{"compound": "InGaZnO4 in the amorphous phase", "system": "O atom (neighbours Ga at 1.80 Å (which has 4 O), Zn at 1.90 Å (4 O), Zn at 1.95 Å (4 O)), defect-free, melt-quenched sample 2, broadened by 1 eV, energy scale aligned to the experimental peak of ZnO", "method": "r2SCAN with half a core hole", "remark": "not checked against measurements; a learned potential made the glass", "cross-section at the top of the only O K-edge NEXAFS peak [Mb]": 1.24}